Calculated properties

r2SCAN+rVV10 gives neutral V_Cd in Cd4TeSe2S (No. 121) a change in net magnetic moment per vacancy of 0.00 μB. r2SCAN gives neutral V_S in Ag3AsS4 (No. 31) a change in net magnetic moment per vacancy of 0.00 μB. r2SCAN+rVV10 gives neutral V_I in potassium gold iodide (KAuI3) (No. 14) a change in net magnetic moment per vacancy of 0.99 μB. r2SCAN+rVV10 predicts that neutral V_Se in Ag2MgSnSeS3 (No. 8) has a change in net magnetic moment per vacancy of 0.00 μB.